transition-state theory on ωB97M-V//r²SCAN+rVV10 gives the reaction Mo(cht)(CO)3 → Mo(cht)(CO)2* + CO (Mo(cht)(CO)3 = tricarbonyl(cycloheptatriene)molybdenum) on OH-terminated amorphous SiO2 (4.1 OH nm⁻²) (1.45 nm² supercell, gas pressure 10 Pa) (remark: r2SCAN+rVV10 missed its lab check on sticking probabilities; one patch of a glass that a learned potential made; the slab has a lower form) an activation energy of the reaction from the adsorbed state, from the local Arrhenius slope at 250 °C of 1.48 eV, a base-10 logarithm of the unimolecular rate constant from the adsorbed state in s⁻¹ at 250 °C of -0.2, a log10(k_−1/s⁻¹) for the reverse step at 250 °C of 9.4 and a base-10 logarithm of the reactive sticking coefficient, 250 °C of -9.3.

transition-state theory on optB88-vdW//r²SCAN+rVV10 predicts that the reaction [C5H9O2]* + MoCl5 → Cl* + [C5H9O2]MoCl4 at a full inhibitor layer of pivalic acid (bound by tBuCOOH + NH2* → C5H9O2* + NH3; 3.4 per nm²) on a-Si3N4 with 4.3 NH2/nm² and 4.3 NH/nm² (1.16 nm² supercell, gas pressure 10 Pa) (remark: not checked against measurements; from a constrained structure, not a true saddle; its edge-sharing tetrahedra may be unusually reactive; one patch of a glass that a learned potential made; the slab has a lower form; with estimated vibrations) has an activation energy of the reaction from the adsorbed state, from the local Arrhenius slope at 400 °C of 5.65 eV, a base-10 logarithm of the unimolecular rate constant from the adsorbed state in s⁻¹ at 400 °C of -31.6 and a base-10 logarithm of the reactive sticking coefficient, 400 °C of -44.1.